Calculated properties

K₂I₃Cl (P1̄) was studied in r²SCAN, where its bulk modulus B equals 9 GPa.
Sc₂GeC (R3m) was studied in GGA-PBEsol, where its bulk modulus B equals 105 GPa.
LaAuS₂O (P2₁) was studied in GGA-PBEsol, where its bulk modulus B equals 56 GPa.
TiTaHfRu₃ (P3m1) was studied in PET-MAD-S 1.6 (machine-learned potential), where its bulk modulus B equals 163 GPa.